Calculations on ZrHfInC [P-6m2, #187] with PET-OMat-S (machine-learned potential) yield an elastic stiffness c44 of 66.04 GPa, a ν (Hill average) of 0.225, a longitudinal wave velocity of the polycrystalline aggregate of 4.940 km/s, a transverse wave speed c_T in a polycrystalline solid of 2.944 km/s and an elastic Debye temperature θ_D of 369.3 K. Calculations on Na2PO8Cl [P3, #143] (uniaxial strain ∥ [0001]: +3%) with GGA-PBEsol yield an energy difference ΔE with respect to the unstrained lattice of 0.675 meV per atom and a longitudinal stress in uniaxial tension (+) or compression (−) of 0.259 GPa. With GGA-PBEsol, we obtain for ZrTiS4 [P21/m] a d_avg (S site to first-shell neighbours) of 2.535 Å. Calculations on PdPt2Co3O6 [C2/m, #12] (P = 16 GPa) with GGA-PBEsol yield a mean atomic volume of 9.5 Å³ per atom.